1. Rb2SnAsH (P21/m): r2SCAN+rVV10 Bader partial charge averaged over Rb sites 0.75 e, Bader partial charge averaged over Sn sites 0.24 e, Bader partial charge averaged over As sites -1.20 e, Bader partial charge averaged over H sites -0.53 e
2. RuCuZnGa (F-43m): DFT (r2SCAN) Bader partial charge averaged over Ru sites -0.69 e, Bader partial charge averaged over Cu sites -0.01 e, Bader partial charge averaged over Zn sites 0.33 e, Bader partial charge averaged over Ga sites 0.37 e
3. SnP2Se3S3 (R3): r2SCAN+rVV10 Bader partial charge averaged over Sn sites 1.48 e, Bader partial charge averaged over P sites 0.83 e, Bader partial charge averaged over Se sites -0.35 e, Bader partial charge averaged over S sites -0.70 e
4. VMoP2 (Pmc2_1): DFT (r2SCAN) Bader partial charge averaged over V sites 1.18 e, Bader partial charge averaged over Mo sites 0.79 e, Bader partial charge averaged over P sites -0.98 e
5. rock-salt LiBr: DFT (r2SCAN) Bader partial charge averaged over Li sites 0.91 e, Bader partial charge averaged over Br sites -0.91 e
6. MgGa2SiAs4 (I-42m): DFT (r2SCAN) Bader partial charge averaged over Mg sites 1.59 e, Bader partial charge averaged over Ga sites 0.76 e, Bader partial charge averaged over Si sites 1.39 e, Bader partial charge averaged over As sites -1.13 e
7. YMn6Co6 (Immm): DFT (r2SCAN) Bader partial charge averaged over Y sites 1.65 e, Bader partial charge averaged over Mn sites 0.26 e, Bader partial charge averaged over Co sites -0.53 e
8. Ti2Ge (Pnma): DFT (r2SCAN) Bader partial charge averaged over Ti sites 1.00 e, Bader partial charge averaged over Ge sites -2.01 e
9. C7H7N5O3 (P-1): r2SCAN+rVV10 Bader partial charge averaged over C sites 1.07 e, Bader partial charge averaged over H sites 0.38 e, Bader partial charge averaged over O sites -1.20 e, Bader partial charge averaged over N sites -1.32 e
10. Bi2Ta3S6 (P63/mcm): DFT (r2SCAN) Bader partial charge averaged over Bi sites 0.52 e, Bader partial charge averaged over Ta sites 1.71 e, Bader partial charge averaged over S sites -1.03 e
11. Rb2CdHf3O8 (R3m): DFT (r2SCAN) Bader partial charge averaged over Rb sites 0.87 e, Bader partial charge averaged over Cd sites 1.28 e, Bader partial charge averaged over Hf sites 2.67 e, Bader partial charge averaged over O sites -1.38 e
12. ScCuAu2 (Pmmn): DFT (r2SCAN) Bader partial charge averaged over Sc sites 1.69 e, Bader partial charge averaged over Cu sites 0.03 e, Bader partial charge averaged over Au sites -0.86 e
13. Sc6RuPd5 (Cmmm): DFT (r2SCAN) Bader partial charge averaged over Sc sites 1.58 e, Bader partial charge averaged over Ru sites -1.78 e, Bader partial charge averaged over Pd sites -1.54 e
14. UFeGa (P-62m): DFT (r2SCAN) Bader partial charge averaged over U sites 0.96 e, Bader partial charge averaged over Fe sites -0.55 e, Bader partial charge averaged over Ga sites -0.41 e
15. Ba3Tb2IrO9 (P-3m1): DFT (r2SCAN) Bader partial charge averaged over Ba sites 1.59 e, Bader partial charge averaged over Tb sites 2.13 e, Bader partial charge averaged over Ir sites 2.31 e, Bader partial charge averaged over O sites -1.26 e
16. HoSeF (Pnma): DFT (r2SCAN) Bader partial charge averaged over Ho sites 2.10 e, Bader partial charge averaged over Se sites -1.28 e, Bader partial charge averaged over F sites -0.82 e
17. Na3PaPu3Se8 (R-3m): r2SCAN+rVV10 Bader partial charge averaged over Na sites 0.86 e, Bader partial charge averaged over Pa sites 2.10 e, Bader partial charge averaged over Pu sites 1.73 e, Bader partial charge averaged over Se sites -1.23 e
18. Ta2O5 (Cm): DFT (r2SCAN) Bader partial charge averaged over Ta sites 3.04 e, Bader partial charge averaged over O sites -1.22 e
19. Sr3MgZn3 (Cmcm): DFT (r2SCAN) Bader partial charge averaged over Sr sites 1.23 e, Bader partial charge averaged over Mg sites 0.62 e, Bader partial charge averaged over Zn sites -1.43 e
20. Sr2Rh4InBi3 (P-4m2): DFT (r2SCAN) Bader partial charge averaged over Sr sites 1.42 e, Bader partial charge averaged over Rh sites -0.78 e, Bader partial charge averaged over In sites 0.34 e, Bader partial charge averaged over Bi sites -0.01 e
21. ScZrPd2Zn2 (P-3m1): DFT (r2SCAN) Bader partial charge averaged over Sc sites 1.52 e, Bader partial charge averaged over Zr sites 1.48 e, Bader partial charge averaged over Pd sites -1.29 e, Bader partial charge averaged over Zn sites -0.21 e
22. Au2Ge2Bi (I4/mmm): DFT (r2SCAN) Bader partial charge averaged over Au sites -0.63 e, Bader partial charge averaged over Ge sites 0.35 e, Bader partial charge averaged over Bi sites 0.55 e
23. Na2MgNiF6 (P2_1/c): r2SCAN+U Bader partial charge averaged over Na sites 0.91 e, Bader partial charge averaged over Mg sites 1.79 e, Bader partial charge averaged over Ni sites 1.49 e, Bader partial charge averaged over F sites -0.85 e
24. Zn2MoO4(SeO3) (P2_1): DFT (r2SCAN) Bader partial charge averaged over Zn sites 1.43 e, Bader partial charge averaged over Mo sites 2.75 e, Bader partial charge averaged over Se sites 2.11 e, Bader partial charge averaged over O sites -1.10 e
25. CsOsCl6 (R-3m): r2SCAN+rVV10 Bader partial charge averaged over Cs sites 0.89 e, Bader partial charge averaged over Os sites 1.74 e, Bader partial charge averaged over Cl sites -0.44 e
26. LaYGa (Pnma): DFT (r2SCAN) Bader partial charge averaged over La sites 1.02 e, Bader partial charge averaged over Y sites 1.27 e, Bader partial charge averaged over Ga sites -2.29 e
27. Y3Mg3Pt2Au (P-62m): DFT (r2SCAN) Bader partial charge averaged over Y sites 1.66 e, Bader partial charge averaged over Mg sites 1.42 e, Bader partial charge averaged over Pt sites -2.97 e, Bader partial charge averaged over Au sites -3.31 e
28. Cs7Fe4F15 (P2_1/c): r2SCAN+U Bader partial charge averaged over Cs sites 0.91 e, Bader partial charge averaged over Fe sites 1.56 e, Bader partial charge averaged over F sites -0.84 e
29. La2Ga2Al (P4/mbm): DFT (r2SCAN) Bader partial charge averaged over La sites 1.25 e, Bader partial charge averaged over Ga sites -1.15 e, Bader partial charge averaged over Al sites -0.20 e
30. Sr2HfMoO6 (P21/c): r2SCAN+U Bader partial charge averaged over Sr sites 1.62 e, Bader partial charge averaged over Hf sites 2.66 e, Bader partial charge averaged over Mo sites 2.36 e, Bader partial charge averaged over O sites -1.38 e
31. MgH2P2O6·4H2O (P-1): r2SCAN+rVV10 Bader partial charge averaged over Mg sites 1.79 e, Bader partial charge averaged over H sites 0.64 e, Bader partial charge averaged over P sites 3.05 e, Bader partial charge averaged over O sites -1.43 e
32. Zr5Ir2Bi2 (Cmce): DFT (r2SCAN) Bader partial charge averaged over Zr sites 1.55 e, Bader partial charge averaged over Ir sites -2.51 e, Bader partial charge averaged over Bi sites -1.37 e